Simulation summary

According to HSE06 hybrid DFT, Y2RuSi [Amm2] has a mean density of states in a window of roughly ±0.2 eV centred on EF of 0.351 states/eV per atom, a Fermi-surface average of vF of 4.014 10⁵ m/s, a Hill shear modulus of 35.35 GPa, an E_VRH of 93.83 GPa, a Poisson's ratio from the Hill-averaged bulk and shear moduli of 0.327 and a polycrystalline longitudinal elastic wave velocity vl of 4.842 km/s.
At the PBEsol+DMFT level, TaNbSi [Fmmm, #69] shows a largest local d moment surviving at long times in the paramagnet of 0.060 Bohr magnetons, a maximum short-time (τ = 0) d-shell moment of 1.726 Bohr magnetons and an effective mass enhancement of 1.053.
According to SevenNet-l3i5 (machine-learned potential), RbCrS2 [R3m] has a volume of 21.9 Å³/atom.
At the r2SCAN meta-GGA level, ordered Sn0.75Ge0.25O2 [P-4m2, #115] (+2% biaxial strain in the (110) plane, other dimensions held) shows a lowest zone-center optical phonon frequency (negative if imaginary) of 40.90 1/cm, a direction-averaged optical dielectric constant of 3.955 and a long-wavelength index of refraction (isotropic average) of 1.989.
At the TM level, YCuIn [P-62m, #189] shows a mean density of states in a window of roughly ±0.4 eV centred on EF of 0.513 states/eV per atom.
At the DFT (PBEsol) level, tetragonal SrC2 [I4/mmm] shows a lowest zone-center optical phonon frequency (negative if imaginary) of 194.8 1/cm.
According to DFT-LDA, Sc2SSe2 [R-3m] has a calculated VBM–CBM gap of 1.03 eV.
At the HSE06 hybrid DFT level, La2NiP2 [I4/mmm] (-1.5% biaxial strain in the (100) plane) shows a volume of 24.3 Å³/atom.
According to HSE06+D3(BJ), ordered W0.5Mo0.5S1.75Se0.25 [P3m1, #156] has a lowest zone-center optical phonon frequency (negative if imaginary) of 24.06 1/cm.
At the r2SCAN meta-GGA level, InAlN2 [P3m1] (-1.6% uniaxial strain along [1-100]) (remark: without LO-TO splitting) shows a top zone-centre optical mode of 732 1/cm.
According to r2SCAN meta-GGA, RbLiMgSe2 [I-4m2, #119] has a mean κ_lat (T = 300 K) of 1.754 W/m·K, a lattice contribution to the thermal conductivity normal to the c axis at 300 K of 2.187 W/m·K, a c-axis κ_lat at 300 K of 0.888 W/m·K and a directionally averaged lattice thermal conductivity at 300 K without isotope scattering of 1.807 W/m·K.
According to SevenNet-l3i5 (machine-learned potential), Ca5NbO6 [C2/m, #12] has a Hill shear modulus of 51.62 GPa, an E_VRH of 135.2 GPa, a Poisson's ratio from the Hill-averaged bulk and shear moduli of 0.309, a polycrystalline longitudinal elastic wave velocity vl of 6.857 km/s, a transverse acoustic velocity vT in polycrystalline form of 3.603 km/s and an elastic Debye temperature θD of 503.2 K.
At the mBEEF level, Y2RuNiZn [Imm2] (+2% biaxial strain in the (001) plane) shows a mean density of states in a window of roughly ±0.2 eV centred on EF of 0.674 states/eV per atom.
At the HSEsol level, Ir2PdZn3 [P4/mmm] shows a mean density of states in a window of roughly ±0.4 eV centred on EF of 0.311 states/eV per atom.
According to PBE0-1/3, ordered Cs0.5Rb1.5TlAgTe2 [Pm, #6] has a B0 of 17 GPa.
According to r2SCAN meta-GGA, ordered Mg3Al0.5Ga0.5 [P4/mmm, #123] (on the lattice of Mg6AlSn) has a mean density of states in a window of roughly ±0.2 eV centred on EF of 0.405 states/eV per atom.